Computed values

Compound & System & Functional & Remark & Result \\
\hline
4H-SiC & Cr in an interstitial position (Cr$_{\mathrm{i}}$) & HSE06 hybrid DFT & - & distance from the Cr atom to its nearest neighbour, C (charge +3) 2.04 Å; distance from the Cr atom to its nearest neighbour, C (charge +2) 2.09 Å; distance from the Cr atom to its nearest neighbour, Si (charge +1) 2.12 Å; distance from the Cr atom to its nearest neighbour, Si (charge 0) 2.12 Å \\
diamond (C) & Cr in an interstitial position (Cr$_{\mathrm{i}}$) & r2SCAN meta-GGA & this charge state isn't settled & distance from the Cr atom to its nearest neighbour, C (charge -2) 1.75 Å \\